First-principles data

MoSnO4F2 (Pmmm, #47), under 2 GPa by PET-MAD-S 1.6 (machine-learned potential) => mean atomic volume 15 Å3/atom